{"compound": "Y2Si2O7 in the amorphous state", "system": "reaction Si-O + HF → Si-F + H-O of one molecule with one Si-O bond, at one 1.57 Å bond picked for a low transition state, with the attacked Si bonded to 4 O, and the leaving O to 1 Si and 2 Y at angles of 125° and 140° to the bond", "method": "rev-vdW-DF2 on r2SCAN+rVV10 geometries", "remark": "not checked against measurements; a learned potential made the glass; other bonds change too; the search is unsure in glasses with a metal", "pre-reactive complex energy relative to the separated reactants (free molecule and empty glass) [eV]": -0.09}
{"compound": "Y2O3 in the amorphous state", "system": "reaction Y-O + H2 → Y-H + H-O of one molecule with one Y-O bond, at one 2.29 Å bond picked for a low transition state, with the attacked Y bonded to 6 O, and the leaving O to 3 Y at angles of 104° and 151° to the bond", "method": "r2SCAN+rVV10", "remark": "not checked against measurements; a learned potential made the glass; the search is unsure in glasses with a metal", "pre-reactive complex energy relative to the separated reactants (free molecule and empty glass) [eV]": 0.23}
{"compound": "As2Se3 in the amorphous state", "system": "reaction As-As + HF → As-F + H-As of one molecule with one As-As bond, at one 2.57 Å bond picked for a low transition state, with the attacked As bonded to 2 Se and 1 As, and the leaving As to 2 Se and 1 As at angles of 93° and 104° to the bond", "method": "rev-vdW-DF2 on r2SCAN+rVV10 geometries", "remark": "not checked against measurements; a learned potential made the glass", "pre-reactive complex energy relative to the separated reactants (free molecule and empty glass) [eV]": -0.31}
{"compound": "amorphous WO3", "system": "reaction W-O + H2O → W-OH + H-O of one molecule with one W-O bond, at one 1.69 Å bond picked as typical, with the attacked W bonded to 5 O, and the leaving O to 1 W", "method": "r2SCAN+rVV10", "remark": "not checked against measurements; a learned potential made the glass; its cells are open ones, with large voids; the search is unsure in glasses with a metal", "pre-reactive complex energy relative to the separated reactants (free molecule and empty glass) [eV]": -0.73}